crystal & symmetry & functional & remark & mixing energy relative to Sc$_2$V$_3$O$_8$ and Lu$_2$V$_3$O$_8$ in the C2/m structure [meV atom⁻¹] \\
\hline
LuO$_8$ScV$_3$ & #8 & SevenNet-0 (machine-learned potential) & doubtful: the cell and its end members may not have kept one structure & 1.968 \\